Simulation summary

## orthorhombic FrCsS (Pnma, No. 62)
rev-vdW-DF2 results
density: 5.27 g/cm³
energy above competing phases: 10 meV/atom

## (001) monoclinic Co2GeAs3 surface (P2_1, No. 4)
DFT (r2SCAN) results
surface energy: 1.16 J/m²

## LiMg2Cd2AlTe6 (C222)
HSE06+D3 results
volume: 31.1 Å³ per atom

## triclinic VAsO4 (P-1, No. 2)
DFT (r2SCAN) results
calculated least direct gap: 3.17 eV